Simulation summary

Compound	Symmetry	System	Theory	Remark	γ_surf [J m-2]
monoclinic Cs4NaSnWO3F9 (11-2) surface	Pm	-	r2SCAN meta-GGA	-	0.2
orthorhombic BeGaAsTe (010) surface	P222_1	-	r2SCAN+rVV10	-	0.9
triclinic Sr7Sn23Sb2O32 (1-10) surface	P1	-	r2SCAN meta-GGA	-	0.4
Cs3MgCl5	I4/mcm	(112) surface	r2SCAN+rVV10	-	0.3
monoclinic FeTaSb7(BF4)7F36 (110) surface	Pm	-	r2SCAN+rVV10	-	0.1
orthorhombic hafnium ruthenium telluride HfRuTe4 (001) surface	Pnma	-	r2SCAN+rVV10	-	0.7
ZnBeTe2	Pmc21	(110) surface	r2SCAN meta-GGA	-	0.3
tetragonal yttrium niobium oxide Y2Nb2O7 (213) surface	I4_1md	-	r2SCAN meta-GGA	perhaps lowered by a distortion	1.2
monoclinic Mg4In34CrSnN40 (210) surface	Pm	spin-restricted	r2SCAN meta-GGA	-	1.5
rhombohedral LiBaLaMoO6 (0001) surface	R3	-	r2SCAN meta-GGA	-	0.7
hexagonal LiSr2AsSe (10-12) surface	P6_3/mmc	-	r2SCAN+rVV10	-	0.9
tetragonal Ba2MgHgP2F2 (101) surface	P-4m2	-	r2SCAN+rVV10	-	0.8
hexagonal NaNbSeS (10-11) surface	P6_3mc	-	r2SCAN+rVV10	may be polar	1.1
rhombohedral titanium mercury thallium carbide Ti4Hg2TlC3 (0001) surface	R3m	-	r2SCAN meta-GGA	-	0.5
Al3F11	C2/m	(100) surface	r2SCAN meta-GGA	-	0.9
monoclinic Sc5Se6S2 (20-1) surface	P2_1	-	r2SCAN meta-GGA	-	0.4
triclinic Ca17CuMo6O35F (110) surface	P1	-	r2SCAN meta-GGA	-	0.9
LiScO2	R-3m	(10-17) surface	r2SCAN meta-GGA	-	1.0
tetragonal tantalum tungsten germanide Ta4WGe3 (411) surface	I4/mcm	-	r2SCAN meta-GGA	-	2.2
ThNbGe	P4/nmm	(001) surface	r2SCAN meta-GGA	-	1.1
hexagonal Hf3TaWSi3N (21-30) surface	P-6c2	-	r2SCAN meta-GGA	-	2.4
orthorhombic V6Mo5Ru intermetallic	Immm	(120)-oriented surface	r2SCAN meta-GGA	-	3.2
trigonal Ti3C2Sb (0001) surface	P-3m1	-	r2SCAN meta-GGA	-	0.8
tetragonal zirconium nickel arsenide ZrNi4As2 (201) surface	P4_2/mnm	-	r2SCAN meta-GGA	-	1.6